Within HSE06, NaTlTe2 (P-6m2) (remark: doubtful: it includes the strain energy of another functional's geometry) is found to have a heat of formation of -0.52 eV atom⁻¹.